DFT results

compound; system; method; remark; ¹⁷O quadrupolar coupling constant C_Q [MHz]
amorphous InGaZnO4 of low density (4.75 g/cm³); "O atom (bonded to 1 In, 1 Ga and 1 Zn; 3.46 Å from the defect) at an O vacancy holding two H (charge +2; as one H on metal and a hydroxyl; the missing O was bonded to 1 In and 3 Zn; nearest metals Zn at 1.9 Å, In at 1.9 Å, Zn at 2.0 Å, Zn at 3.1 Å and Zn at 3.2 Å)"; HSE06 on r2SCAN geometries; "such values missed their lab check; a learned potential made the glass"; 5.37